When the recoil ejection of Al from the surface of (110) surface of aluminum, initially bare, with 4.4 chlorine atoms added per square nanometer (Al given 10.26 eV along the outward surface normal, 7 Al-Al and 2 Al-Cl bonds to the rest of the surface, Δz = 2.12 Å below the highest atom, 0.90 nm² cell, 0 K, single run) is calculated with r²SCAN molecular dynamics, the outward normal displacement of Al at t = 6.36 fs is 0.54 angstrom, the outward normal displacement of Al at t = 13.4 fs is 1.07 angstrom, the outward normal displacement of Al at t = 21.08 fs is 1.50 angstrom, the outward normal displacement of Al at t = 34.41 fs is 2.01 angstrom, the outward normal displacement of Al at t = 50.57 fs is 2.51 angstrom and the outward normal displacement of Al at t = 68.32 fs is 3.02 angstrom.